First-principles data

Calculations on rhombohedral Be$_3$Cu$_2$Zr (R3m, no. 160) with DFT-r2SCAN yield a calculated band gap of 0.00 eV.